DFT results

formula  symmetry  system  theory  remark  result
bcc Au  -  -  r²SCAN  -  average Fermi velocity 14.64 10⁵ m/s
TiMoN2  P-3m1  on the lattice of HfMoN2  PBE  doubtful  average Fermi velocity 3.033 10⁵ m/s
Cu3Au-type SnNi3  -  -  LAK  -  average Fermi velocity 1.653 10⁵ m/s
cubic BiSi3  Im-3m  +2% biaxial strain in the (001) plane, other dimensions held  WC  doubtful  average Fermi velocity 8.830 10⁵ m/s
rhombohedral ordered AlP0.5As0.5  R-3m  -  LDA (VWN)+SOC  doubtful  average Fermi velocity 7.759 10⁵ m/s
hexagonal ZrN  P63/mmc  started as P-3m1  PBEsol  doubtful  average Fermi velocity 4.724 10⁵ m/s
GaGe  P63mc  on the lattice of SnGe  MS2  doubtful  average Fermi velocity 4.418 10⁵ m/s
NbMo2  P-3m1  +2.4% biaxial strain in the (0001) plane  r²SCAN  doubtful  average Fermi velocity 7.502 10⁵ m/s; strain energy per atom 17.46 meV/atom